Calculated properties

tetragonal HfZrCu₂(110) surface (space group P4mm); r2SCAN meta-GGA; surface energy: 1.80 J/m²
monoclinic ThRu₄As₁₀P₂ (space group C2/m), temperature: 300; r2SCAN meta-GGA; lattice thermal conductivity in its best direction at 300 K by the Boltzmann equation in r2SCAN: 5.37 W/(m K); mean lattice thermal conductivity with one isotope of each element at 300 K by the Boltzmann equation in r2SCAN: 5.29 W/(m K); share of the heat-carrying phonons' scattering that is by four-phonon collisions at 300 K by the Boltzmann equation in r2SCAN: 8.2 %; free path beyond which half of the heat is carried at 300 K by the Boltzmann equation in r2SCAN: 19.8 nm; lattice thermal conductivity along a at 300 K by the Boltzmann equation in r2SCAN: 4.99 W/(m K); lattice thermal conductivity along b at 300 K by the Boltzmann equation in r2SCAN: 5.26 W/(m K)
tetragonal Mn₃FeCo₄ (space group P4/mmm); r2SCAN meta-GGA; volume: 11.5 Å³ per atom
monoclinic AuAsTe (space group C2/c); r2SCAN+rVV10; volume: 24.9 Å³ per atom
tetragonal Li₂CdGeS₄ (space group I4̄2m); r2SCAN meta-GGA; bulk modulus: 45 GPa
triclinic Bi₄Sn₇Te₁₃ (space group P1̄); HSE06 hybrid DFT; calculated least direct gap: 0.40 eV
hexagonal K₃LiCuSiAs₃ (space group P6̄); r2SCAN with independent particles and HSE06's gap, where absorption reaches 1 per μm (remark: 0.90 eV above the gap); photon energy at which absorption reaches 1 per μm: 1.60 eV
trigonal Sc₂Mg₃N (space group P3̄m1); r2SCAN meta-GGA; resistivity at 300 K: 25.2 μΩ cm